Calculated properties

HSE06 ΔSCF on r2SCAN+rVV10 geometries run on Ge(100)-(2×1), with one OH and one H on each dimer, and every OH on the same side of the row, Si atom (in SiH3; bonded to 3 H, and to O of the surface) of the adsorbed product of the step O-H* + SiH3(NiPr2) → O-SiH3* + HNiPr2, coverage 0.78 per nm² (remark: not checked against measurements; the product may have lower forms) finished: Si 2p3/2 core-level shift with respect to gaseous SiH3(NiPr2) (its Si bound to 3 H and N) = -0.74 eV
ωB97M-V/SMD//B3LYP-D4 run on second intermediate in the aqueous cleavage of the Ge-Si bond of GeF3-SiH3 (a cluster model of SiGe) by F⁻, 3 further explicit waters, etchant at 1 mol/L, associative path; at this point: adduct finished: Ge-Si Wiberg bond order (bond to the leaving group) = 0.89, IAO partial charge of the central Ge = 1.46 e, leaving Si atom charge (IAO) = 0.37 e, Ge-O WBO (newly formed bond) = 0.29
HSE06-D3(BJ)//r2SCAN+rVV10 with a ωB97M-V cluster correction run on Si(001)-(2×1) with SB steps having rebonded edges and H passivation away from the reaction site, reaction CH3* + H* → CH4(g) (recombinative desorption) at two neighbouring rebonded atoms at a step's foot (Si-CH3 and Si-H), 4.73 nm² cell (remark: r2SCAN+rVV10 missed its lab check on barriers; a state with two lone dangling bonds may have a lower, spin-polarized form) finished: energy barrier = 3.37 eV
r²SCAN run on zinc blende ZnO doped with 41.7% Cd on the cation sites, stress-free, one quasi-random Zn28Cd20O48 cell (remark: not checked against measurements) finished: cell parameter a = 4.758 Å
r²SCAN run on non-crystalline InGaZnO4 formed by cooling at 3 kelvin per picosecond, O atom (bonded to 2 In, 1 Ga and 1 Zn; 3.92 Å from the defect) at interstitial H (charge +1; as a hydroxyl; nearest metals Ga at 2.3 Å, Zn at 2.4 Å, Zn at 2.5 Å, Ga at 2.6 Å and Zn at 3.2 Å) (remark: not checked against measurements; a learned potential made the glass; without the cell's charged background, about 0.2 eV higher per unit of positive charge; with the core hole its sign may differ) finished: initial-state ΔBE(O 1s) vs. the O mean in the defect-free film = -0.15 eV, initial-state oxygen 1s core-electron binding energy minus that of the same atom without the defect = -0.08 eV
r2SCAN+rVV10 run on free-standing (01-11) film of 6 cation layers cut from hexagonal (P-3m1) La2O3, indexed on a 3.9 × 3.9 × 6.1 Å cell, 2×1 cell, with 5 H2O taken up on each face per 55 Å² cell (remark: not checked against measurements; sensitive to the arrangement of H; the k-mesh can miss a band edge) finished: two-surface average ionization energy (IE) = 5.84 eV, mean of the top- and bottom-surface EAs = 1.66 eV, calculated E_g (counting any surface states) = 4.18 eV
DD-RSH-CAM run on B4C in Cm, chromium in an interstitial position finished: d_min(Cr–C), q = +3 = 2.02 Å, d_min(Cr–C), q = +2 = 2.04 Å, d_min(Cr–B), q = +1 = 2.05 Å, d_min(Cr–B), q = -1 = 1.96 Å, d_min(Cr–B), q = -2 = 1.91 Å, d_min(Cr–B), q = -3 = 1.94 Å
PBE0-D3(BJ)//ωB97X-D3(BJ) run on vapor-phase GeCl2(NH2)2 splitting into neutral GeCl2(NH2) and NH2 fragments (remark: not checked against measurements) finished: bond dissociation energy D_0 = 3.47 eV
B2GP-PLYP-D3(BJ)//ωB97X-D3(BJ) run on gas-phase dissociative ionization e⁻ + SnMe3(tBu) → SnMe2(tBu) + CH3⁺ + 2 e⁻ (remark: not checked against measurements) finished: 0 K thermochemical limit for the reaction = 12.68 eV
HISS run on interstitial H near the a-HfO2/a-InGaZn4O7 interface, 1.6 Å into the amorphous InGaZn4O7 from interface 2, bonded to 1 O at charge +1, bonded to 1 Hf + 2 Zn at charge -1, Fermi level at the VBM of amorphous InGaZn4O7, against H2 molecules (remark: one site in one model; not checked against measurements) finished: formation energy of the +1 charge state = -3.86 eV
r2SCAN-D4//ωB97X-D3(BJ) run on reaction GeHBr2(g) → GeBr2(g) + H(g) (remark: not checked against measurements) finished: bond dissociation energy D_0 = 1.46 eV
harmonic transition-state theory on r2SCAN+rVV10//rev-vdW-DF2 run on the reaction Ta(NH2)Cl2* → Ta(NH2)Cl* + Cl* on N-terminated ε-TaN(10-11) (remark: the same calculation in rev-vdW-DF2 missed its lab check on barriers) finished: log10 of the rate constant of the forward reaction in s⁻¹ at 200 °C = 11.4, log10 of the rate constant of the forward reaction in s⁻¹ at 300 °C = 11.6, log10 of the rate constant of the forward reaction in s⁻¹ at 400 °C = 11.8, log10 of the reverse rate coefficient in s⁻¹ per surface site at 300 °C, for unit coverages of the reacting species = 6.3
r2SCAN+rVV10 with PBEsol's Born charges and ε∞ run on perovskite CaTiO3 with 2 Sn for Ti in 8 formula units, one quasi-random cell, stress-free, space group P21, pseudocubic axes a ≤ b ≤ c, single domain at 0 K and fixed strain (remark: this method missed its lab check; r2SCAN+rVV10 overestimates undoped CaTiO3's permittivity) finished: effective k value along b over ±1 MV/cm = 117, electric-field-induced polarisation in the b direction under 1 MV/cm = 10.31 μC/cm², b-axis energy storage density (ESD) at 1 MV/cm = 3.21 J/cm³
RPBE//rev-vdW-DF2 run on the reaction Al(CH3)3* → Al(CH3)2* + CH3* on Al-terminated RuAl(100) precovered with 2.5 acac per nm², 1.61 nm² cell, acac: acetylacetonate finished: saddle-point energy with respect to the gaseous reactant = 1.79 eV
r2SCAN-D4//ωB97X-D3(BJ) run on gas-phase dissociation CH3C≡CH → CH2C≡CH + H, parent molecule: propyne (remark: not checked against measurements) finished: bond dissociation energy D_0 = 3.55 eV
r2SCAN+rVV10 run on perovskite SrHfO3 with 1 Sc and 1 Nb both substituting for Hf per 8 formula units, lowest arrangement found, stress-free, space group P-1, pseudocubic axes a ≤ b ≤ c (remark: not checked against measurements) finished: lattice parameter along the a axis = 4.060 Å, b = 4.064 Å, lattice parameter c = 4.065 Å, formula-unit volume = 67.07 Å³, average inter-octahedral bond angle at the shared anions = 158.3 °, greatest deviation of any interaxial angle from 90° = 0.2 °